Relaxed structures from a DFT study of a recoiling In atom in InGaAs2; CuAu-ordered zinc blende structure, bonded to 4 As, 144-atom cell at 0 K, 62° from pointing at a bonded neighbour, on a line that passes 1.3 Å from the As atom 4.7 Å ahead

They can include metastable forms, forms that only their symmetry keeps from distorting, and reference structures, such as a clean host or a free molecule. Many lattices were held, and may come from another functional. Learned potentials proposed many of the starting structures, and made any amorphous part.

A supercell after a recoil (72 As, 36 Ga and 36 In atoms), relaxed in r2SCAN:
144
Lattice="12.4592 0 11.8422 0 12.4592 11.8422 -12.4592 0 11.8422" pbc="T T T"
As -2.018 0.08 4.272
As 2.107 0.083 4.266
In -4.08 0.036 5.859
In 0.059 0.088 5.872
In 4.175 0.074 5.857
In 0.029 4.236 5.887
As -4.104 2.15 7.449
As 0.021 2.156 7.481
As 4.167 2.15 7.471
As 0.027 6.315 7.484
Ga -6.135 1.473 8.605
Ga 2.101 2.166 8.841
Ga 6.236 2.205 8.838
Ga -2.041 6.335 8.847
Ga -2.035 2.113 8.861
Ga 2.103 6.354 8.862
As -2.111 0.061 10.224
As 2.081 0.085 10.206
As 10.448 0.088 10.23
As 6.258 0.156 10.22
As -2.03 4.225 10.178
As 2.11 4.25 10.197
As 6.265 4.266 10.206
As -2.039 8.403 10.206
As 2.131 8.427 10.209
As -10.022 0.061 10.408
As -6.185 4.683 10.585
In -4.3 0.051 11.701
In -0.012 0.077 11.792
In 4.165 0.101 11.797
In 8.358 0.088 11.799
In 0.044 4.243 11.798
In 4.184 4.29 11.796
In 0.056 8.422 11.797
In -3.961 4.147 11.915
In -8.357 4.218 12.201
As -8.299 1.832 13.197
As -4.182 2.062 13.42
As 0.002 2.156 13.386
As 4.171 2.19 13.381
As 8.349 2.165 13.392
As -4.134 6.306 13.411
As 0.016 6.327 13.385
As 4.167 6.379 13.371
As 0.07 10.488 13.398
Ga -10.231 2.148 14.706
Ga -2.084 2.134 14.746
Ga -6.362 2.151 14.696
Ga 2.089 2.163 14.728
Ga 6.258 2.156 14.72
Ga 2.102 6.34 14.736
Ga 6.233 6.343 14.729
Ga -2.004 10.47 14.74
Ga 2.231 10.488 14.68
Ga 10.426 2.162 14.763
Ga -6.209 6.316 14.805
Ga -2.049 6.324 14.768
As -6.22 0.083 16.102
As -2.075 0.071 16.115
As 2.041 0.082 16.089
As 6.309 0.072 16.078
As -10.37 4.222 16.119
As -6.233 4.217 16.11
As -2.079 4.226 16.105
As 2.035 4.246 16.089
As 6.277 4.242 16.074
As 10.395 4.237 16.147
As -6.2 8.402 16.142
As -2.048 8.401 16.123
As 2.098 8.405 16.103
As 6.263 8.403 16.099
In 4.162 4.185 17.569
In -4.164 0.103 17.7
In -0.019 0.051 17.723
In -8.3 4.236 17.717
In -4.158 4.233 17.706
In -0.019 4.24 17.717
In 8.297 4.269 17.728
In -8.29 8.371 17.735
In -4.118 8.395 17.731
In 0.033 8.409 17.709
In 4.186 8.425 17.661
In 8.317 8.418 17.718
As 4.098 1.965 19.162
As -4.15 2.169 19.318
As -0.036 2.15 19.289
As -8.287 6.299 19.329
As -4.142 6.308 19.313
As -0.005 6.322 19.301
As 8.326 6.342 19.338
As -4.144 10.46 19.338
As 0.019 10.473 19.319
As 4.173 10.451 19.329
As 8.322 10.496 19.315
As 4.189 6.272 19.357
As -8.299 10.421 19.361
Ga 1.931 1.896 20.748
Ga -2.085 2.135 20.687
Ga -6.213 6.344 20.694
Ga -2.074 6.324 20.679
Ga 2.025 6.33 20.702
Ga -2.059 10.465 20.678
Ga 2.087 10.47 20.68
Ga 10.39 10.493 20.691
Ga 6.256 10.58 20.677
In 4.485 3.916 20.821
Ga 6.327 6.558 20.779
Ga -6.208 10.501 20.751
Ga -10.388 10.579 20.772
As -2.021 4.234 22.034
As -2.08 8.389 22.045
As 2.104 4.189 22.052
As -6.247 8.394 22.064
As 2.079 8.395 22.058
As 6.256 8.584 22.106
As -6.593 12.443 22.248
In 0.174 0.067 23.566
In -4.11 4.246 23.638
In -4.165 8.412 23.644
In -0.014 8.373 23.644
In -0.038 4.183 23.745
In 4.151 8.412 23.655
In 8.367 8.386 23.659
In -8.295 8.58 23.734
As -8.282 10.817 25.063
As -4.134 6.322 25.233
As -4.186 10.484 25.233
As -0.014 10.456 25.227
As 4.162 10.489 25.248
As 8.361 10.468 25.237
As 0.062 2.092 25.269
As 0.016 6.315 25.265
As 4.119 6.431 25.363
Ga -6.342 10.484 26.523
Ga -2.079 6.316 26.62
Ga 6.275 10.443 26.571
Ga -2.11 10.466 26.577
Ga 2.06 10.456 26.582
Ga 2.051 6.351 26.698
As -2.064 8.4 27.969
As 2.061 8.432 28.017
In 4.181 12.246 29.371
In -0.012 8.417 29.606
As 0.014 10.481 31.201
